Simulation summary

With rev-vdW-DF2, we obtain for the band of the Si-O stretch of O bonded to B and Si (mixed with the bend of OH bonded to Si; bend of OH bonded to B; the higher in wavenumber of 2 such; one mode per cell) at the reacting site after the step B-O-H* + Hf(NMe2)4 → B-O-Hf(NMe2)3* + HNMe2 (earlier: BCl3 binds at O-H and loses Cl as HCl, then H2O replaces the grafted group's Cl with OH, releasing HCl (twice)) on α-cristobalite SiO2(101) with 4.9 single silanols per nm² (1.6 nm² cell) (remark: not checked against measurements; the product may have lower forms) an I_IR per cell (E ⊥ surface) of 0.6 km/mol.
Calculations on Bi solute in hexagonal TaN (tantalum nitride) (space group P-62m) (element-rich limits at μ_i = μ_i(pure element) or where a vacancy formation energy reaches zero, other compounds neglected) with PBEsol on r2SCAN geometries (remark: the same calculation in r2SCAN missed its lab check; may not be converged with the cell's size; this route is in doubt) yield a Ta-rich equilibrium activation enthalpy of diffusion via V_Ta, with its most stable site as the zero of energy of 7.66 eV and an equilibrium activation energy Q for diffusion via Ta vacancies in the N-rich limit, measured from its lowest-energy site of 4.97 eV.
With binary-encounter-Bethe (BEB) theory on Hartree-Fock orbitals with an ωB97M-V threshold, we obtain for gaseous MgF2 (name: magnesium difluoride) (remark: this method missed its lab check; its ionization threshold is unsure) a maximum total electron ionization cross section σ_max of 4.64 Å².
With transition-state theory on HSE06-D3(BJ)//r2SCAN+rVV10 with a CCSD(T) cluster correction, we obtain for the reaction NH2(g) + H* → NH3(g) (abstraction by a radical) at a surface C atom on SiC (4H polytype, (000-1) face, H-covered) (in-plane supercell area of 0.98 nm²) (remark: r2SCAN+rVV10 missed its lab check on barriers) a log_10 r for barrier crossing from the gas phase (r in s⁻¹ per unoccupied site, p = 1 Torr, T = 1100 °C) of 3.8, a log_10 r for barrier crossing from the gas phase (r in s⁻¹ per unoccupied site, p = 1 Torr, T = 1350 °C) of 4.0 and a log_10 r for barrier crossing from the gas phase (r in s⁻¹ per unoccupied site, p = 1 Torr, T = 1600 °C) of 4.2.
Calculations on the etch step SOCl2(g) → Cl (on 1 Ga) + SOCl (on 1 Ga and 1 N) (SOCl2 breaking its S-Cl bond) on pristine GaN(10-10) (simulation cell of 0.99 nm²) with r2SCAN+rVV10 yield an E_HOMO − E_vac of the slab before reaction of -5.87 eV and a LUMO level of the slab before the etch step (E_vac = 0) of -3.95 eV.
With DFT-PBEsol, we obtain for the band of the Hf-O stretch of OH bonded to Al and Hf (one mode per cell) at the reacting site after the step O-H* + AlMe3 → O-AlMe2* + CH4 on hydroxylated monoclinic HfO2(-111), with 2.3 terminal OH and 2.3 bridging OH per nm² (1.3 nm² cell) (remark: such values missed their lab check in r2SCAN+rVV10; the product may have lower forms; less sure, as it couples to atoms that were held) a harmonic vibrational frequency of 403 1/cm.
Calculations on a free-standing (001) slab of monoclinic (P21/c) ZrO2 with 6 cation layers (p(2×1), clean surfaces, 1 Y on Zr sites plus 1 H interstitial per 54 Å², dopants one cation layer below the surface) with one-shot HSE06 on r2SCAN+rVV10 orbitals and geometries (remark: not checked against measurements) yield a ΔE_sol for host + bixbyite Y2O3 + H2O → doped host + monoclinic ZrO2 of -0.553 eV per Y.
With LAK on r2SCAN geometries, we obtain for a Zn atom (bonded to 4 O; 3.23 Å from the defect) at an O vacancy holding one H (charge -1; as H on metal; the missing O was bonded to 1 Ga and 3 Zn; nearest metals Zn at 1.6 Å, Zn at 2.2 Å, Zn at 2.2 Å, Ga at 2.3 Å and Zn at 3.3 Å) in amorphous Ga-Zn oxide (Ga:Zn = 1:5) (remark: such values missed their lab check; a learned potential made the glass; it may ionize in a larger cell; metals trap two of the electrons, and in HSE06 such forms are almost never as stable as charge +1) a ⁶⁷Zn quadrupole coupling C_Q (eQV_zz/h) of 17.6 MHz.